First-principles data

At the ωB97X-D3(BJ) level, gaseous SiMe2Cl (name: chlorodimethylsilicon) shows a ZPVE of 2.053 eV.
At the ωB97X-D3(BJ) level, gaseous C6F12O⁺ (doublet, cation of: perfluoro(2-methyl-3-pentanone)) shows a ZPVE of 2.038 eV.
According to ωB97X-D3(BJ), gaseous GeH3(tBu)⁺ (doublet, cation of: (tert-butyl)germane) has a ZPVE of 3.904 eV.
At the ωB97X-D3(BJ) level, gaseous CF2CFCF2 (name: pentafluoroallyl radical) shows a ZPVE of 0.762 eV, a lowest harmonic frequency of 57 cm⁻¹ and a highest harmonic frequency of 1632 cm⁻¹.
At the ωB97X-D3(BJ) level, gaseous Sb(NMe2)⁻ (doublet, anion of: (dimethylamido)antimony) shows a ZPVE of 2.194 eV.
At the ωB97X-D3(BJ) level, gaseous Al(vinyl)Cl2 (name: dichloro(vinyl)aluminium) shows a ZPVE of 1.248 eV, a lowest harmonic frequency of 80 cm⁻¹ and a highest harmonic frequency of 3213 cm⁻¹.
According to ωB97X-D3(BJ), gaseous Hf(MeCp)2Me(OMe) (name: methoxo(methyl)bis(methylcyclopentadienyl)hafnium) has a ZPVE of 8.261 eV.
At the ωB97X-D3(BJ) level, gaseous PbS2 (name: lead disulfide) shows a ZPVE of 0.071 eV.
According to ωB97X-D3(BJ), gaseous TaHF⁺ (triplet, cation of: fluorohydridotantalum) has a ZPVE of 0.205 eV.
According to ωB97X-D3(BJ), gaseous TiCp2Cl⁺ (singlet, cation of: chlorobis(cyclopentadienyl)titanium) has a ZPVE of 4.732 eV.
According to ωB97X-D3(BJ), gaseous GeEtCl2⁻ (singlet, anion of: dichloro(ethyl)germanium) has a ZPVE of 1.828 eV.
At the ωB97X-D3(BJ) level, gaseous CF2ClBr⁺ (doublet, cation of: bromochlorodifluoromethane) shows a ZPVE of 0.343 eV, a lowest harmonic frequency of 196 cm⁻¹ and a highest harmonic frequency of 1361 cm⁻¹.
At the ωB97X-D3(BJ) level, gaseous Co(NMe2)⁻ (quartet, anion of: (dimethylamido)cobalt) shows a ZPVE of 2.167 eV.
According to ωB97X-D3(BJ), gaseous AsH(tBu)⁻ (singlet, anion of: (tert-butyl)hydridoarsenic) has a ZPVE of 3.476 eV.
At the ωB97X-D3(BJ) level, gaseous MoCp2Cl2 (name: dichlorobis(cyclopentadienyl)molybdenum) shows a ZPVE of 4.792 eV.
According to ωB97X-D3(BJ), gaseous AlCl2(NCO) (name: dichloro(isocyanato)aluminium) has a ZPVE of 0.469 eV, a lowest harmonic frequency of 14 cm⁻¹ and a highest harmonic frequency of 2393 cm⁻¹.
At the ωB97X-D3(BJ) level, gaseous Sn(OAc)2⁻ (doublet, rearranged, anion of: bis(acetato)tin) shows a ZPVE of 2.752 eV.
At the ωB97X-D3(BJ) level, gaseous La(CF3)2⁺ (singlet, rearranged, cation of: bis(trifluoromethyl)lanthanum) shows a ZPVE of 0.578 eV.
At the ωB97X-D3(BJ) level, gaseous SnMe(vinyl) (name: methyl(vinyl)tin) shows a ZPVE of 2.087 eV.
According to ωB97X-D3(BJ), gaseous WCl5(OMe2) (name: pentachloro(dimethyl ether)tungsten) has a ZPVE of 2.452 eV.
According to ωB97X-D3(BJ), gaseous FeBr(CO)2⁻ (triplet, anion of: bromodicarbonyliron) has a ZPVE of 0.429 eV, a lowest harmonic frequency of 57 cm⁻¹ and a highest harmonic frequency of 2014 cm⁻¹.
According to ωB97X-D3(BJ), gaseous MoO2HCl (name: chlorohydridodioxomolybdenum) has a ZPVE of 0.415 eV, a lowest harmonic frequency of 187 cm⁻¹ and a highest harmonic frequency of 2010 cm⁻¹.
At the ωB97X-D3(BJ) level, gaseous GeCpMe3⁺ (doublet, cation of: (cyclopentadienyl)trimethylgermane) shows a ZPVE of 5.282 eV.
According to ωB97X-D3(BJ), gaseous Ta(NH2)2⁺ (triplet, cation of: diamidotantalum) (remark: a ground state's spin is unsure) has a ZPVE of 1.361 eV, a lowest harmonic frequency of 52 cm⁻¹ and a highest harmonic frequency of 3601 cm⁻¹.
According to ωB97X-D3(BJ), gaseous Ga(CH2SiMe3)Cl2⁺ (doublet, cation of: dichloro(trimethylsilylmethyl)gallium) has a ZPVE of 3.801 eV.
At the ωB97X-D3(BJ) level, gaseous BBr3(OMe2) (name: tribromo(dimethyl ether)boron) shows a ZPVE of 2.450 eV.
At the ωB97X-D3(BJ) level, gaseous InMe2(OtBu) (name: (tert-butoxo)dimethylindium) shows a ZPVE of 5.369 eV.
At the ωB97X-D3(BJ) level, gaseous BiPh3⁻ (doublet, anion of: triphenylbismuth) (remark: the ion is at best metastable) shows a ZPVE of 7.328 eV.
At the ωB97X-D3(BJ) level, gaseous PBr2⁺ (singlet, cation of: phosphorus dibromide) shows a ZPVE of 0.074 eV.
At the ωB97X-D3(BJ) level, gaseous SiF2(NEt2)⁺ (singlet, cation of: (diethylamido)difluorosilicon) shows a ZPVE of 4.038 eV.
According to ωB97X-D3(BJ), gaseous SeO2(OH) (name: hydroxodioxoselenium) has a ZPVE of 0.535 eV, a lowest harmonic frequency of 243 cm⁻¹ and a highest harmonic frequency of 3792 cm⁻¹.
According to ωB97X-D3(BJ), gaseous AlMeCl⁻ (singlet, anion of: chloro(methyl)aluminium) has a ZPVE of 0.957 eV, a lowest harmonic frequency of 102 cm⁻¹ and a highest harmonic frequency of 3080 cm⁻¹.